Computed values

PET-OMat-S (machine-learned potential) gives YNiAl₄Ga₂ (space group R3̄m) (remark: without LO-TO splitting) a top optical phonon of 283 cm-1. EV93 predicts that C₄H₁₀N₂O₄ (space group P2₁2₁2₁) (biaxially strained by -1.5% in the (001) plane) has a mean electron mass of 3.42 m_e. SCAN+rVV10 gives SrZrO3 (space group Pnma) (+2.4% uniaxial strain along [100], other dimensions held) a calculated band gap of 4.20 eV. PET-MAD-S 1.6 (machine-learned potential) predicts that BeZnGe₂As₄ (space group I4̄2m) has a bulk modulus of 67 GPa. HSE06 gives Tl3AgH4 (space group Imm2) an energy of formation of 0.31 eV/atom. PBEsol gives BaMg₃O₄ (space group Cmmm) (remark: doubtful) a hole mass (harmonic mean over directions) of 1.040 m_e. TASK predicts that InBiTe (space group Pnma) has a calculated band gap of 0.76 eV. LDA predicts that CsMg₂Hg₂As₃ (space group Pmmm) (remark: doubtful: the gap is so narrow that the bands may be crossed or inverted) has a calculated smallest direct gap of 0.073 eV. PET-OMAD-S (machine-learned potential) gives MgPb₄S₄Se (space group R3m) a volume of 24.6 Å³/atom. WC gives AgCdPS₄ (space group I4̄) a hole mass (harmonic mean over directions) of 0.748 m_e. WC gives Ni₆IrCo (space group P4/mmm) a net moment of 0.80 μB/atom. HSE06 gives SnMoS₄ (space group P2/m) (remark: doubtful: it includes the strain energy of another functional's geometry) an energy of formation of -0.37 eV/atom. AM05 gives K₅BiO₅ (space group C2/m) (remark: doubtful: it includes the strain energy of another functional's geometry) an energy of formation of -1.25 eV/atom. BEEF-vdW predicts that Fe₂Ga₂S₅ (space group P3̄m1) (remark: not the ground state) has a net moment of 0.84 μB/atom. PET-OMAD-S (machine-learned potential) gives Y₂WMoGe₂C (space group Cm) (under uniaxial strain of +1.5% in the [001] direction) a volume of 17.7 Å³/atom. LDA gives SbNO₂H₆ (space group Cmmm) (remark: doubtful: it includes the strain energy of another functional's geometry) an energy of formation of 0.34 eV/atom. r2SCAN gives Nb5Mn4Ru (space group P4/mmm) (+1% biaxial strain in the (001) plane) an energy relative to the unstrained cell of 4.190 meV/atom and a mean in-plane stress, positive in tension of 4.680 GPa. r2SCAN gives MgHfPtZn (space group P4/nmm) a density of 11.21 g/cm³ and a mean distance to the nearest neighbour of 2.780 Å. r2SCAN predicts that Co₂NiSi₂ (space group R3m) has a density of states within about 0.2 eV of the Fermi level of 0.474 states/eV per atom. r2SCAN predicts that Eu₂BiSb₂ (space group Immm) (under uniaxial strain of -1% in the [010] direction) has a density of states within about 0.2 eV of the Fermi level of 1.316 states/eV per atom, a spin polarisation near the Fermi level of 76.18 % and a largest spin moment on one atom of 6.477 μB. PBEsol gives Cu₃AgGa₂Al₂Te₈ (space group C2) (biaxially strained by +0.8% in the (001) plane) a volume of 27.8 Å³/atom. PET-OMat-S (machine-learned potential) gives Y₂Pt₅Si₂ (space group P4/mmm) a shear modulus (Hill average) of 52.57 GPa, a Young's modulus (Hill average) of 141.7 GPa, an elastic constant C11 of 203.5 GPa, an elastic constant C12 of 102.3 GPa, an elastic constant C13 of 141.4 GPa and an elastic constant C33 of 240.2 GPa. r2SCAN gives Ni₂Ti₃Cu₃Al₂ (space group Pm) a density of states within about 0.2 eV of the Fermi level of 0.750 states/eV per atom, a spin polarisation near the Fermi level of 6.64 % and a largest spin moment on one atom of 0.647 μB. r2SCAN gives La₄Rh₂Cu₃Au (space group Cm) (biaxially strained by -1% in the (001) plane) a density of states within about 0.2 eV of the Fermi level of 0.578 states/eV per atom.